Simulation summary

[r²SCAN] amorphous InGaZnO4 quenched at 270 K/ps, In atom (bonded to 6 O; 2.91 Å from the defect) at interstitial H (charge +1; as a hydroxyl; nearest metals Zn at 2.4 Å, In at 2.6 Å, Ga at 2.6 Å, In at 2.8 Å and In at 2.9 Å) (remark: such values missed their lab check, which had only other elements; a learned potential made the glass): ¹¹⁵In C_Q = -163 MHz, quadrupolar asymmetry parameter ηQ = 0.52